crystal; case; method; remark; result
otherwise adsorbate-free Si(001)-2×1 at +1.5% in-plane strain; reaction H* + H* → H2(g) (recombinative desorption) at the two atoms of one dimer (Si-H and Si-H), 2.44 nm² surface cell; RPBE//r2SCAN+rVV10; r2SCAN+rVV10 missed its lab check on barriers; "barrier height 2.32 eV; reverse reaction barrier relative to the adsorbed product state 0.60 eV"
stepped 4H-SiC(0001) surface with bilayer steps, H-terminated except at the reaction site; reaction H(g) + CH3* → CH2* + H2(g) (abstraction by a radical) at a surface C atom at a step's edge, neighbouring C site occupied by H, cell area 2.62 nm²; r2SCAN+rVV10; this method missed its lab check on barriers; "barrier height referenced to the adsorbed state 0.18 eV; transition state energy with respect to the isolated reactants 0.12 eV; reverse reaction barrier relative to the adsorbed product state 0.68 eV; overall activation energy, largest rise from any state to a later one, with desorption included 0.18 eV"
clean Cu(111) surface; reaction SiH(NMe2)3 → SiH(NMe2)2* + NMe2* (SiH(NMe2)3 = tris(dimethylamino)silane), 0.88 nm² supercell; rev-vdW-DF2//r2SCAN+rVV10; r2SCAN+rVV10 missed its lab check on barriers; "surface reaction barrier starting from the adsorbed state 1.00 eV; TS energy relative to separated reactants 0.25 eV"
(101)-oriented α-cristobalite SiO2 with 4.9 single surface silanol groups per square nanometer; "etch step (*O)TiF3 + HF(g) + H2O(g) → *OH + H2O(g) + TiF4(g) (HF breaking the last Ti-O back bond, with H2O as the proton's relay; once the site has reacted with 2 HF; Ti in place of the reacting Si atom; the site also has a dative bond to *OH), 1.63 nm² surface cell"; rev-vdW-DF2//r2SCAN+rVV10; "r2SCAN+rVV10 missed its lab check on barriers; a higher saddle may lie on the way; the saddle covers only a later part of the step"; "activation barrier (from an intermediate) 0.60 eV; barrier height relative to the separated reactants -0.67 eV; overall activation energy (maximum energy rise from any state to any later state, desorption included) 1.60 eV"